First-principles data

According to DFT-r2SCAN, Hf₂Nb₃Sn₂C₄(0001) surface (P3̄m1, No. 164) has a specific surface energy of 0.19 J m-2.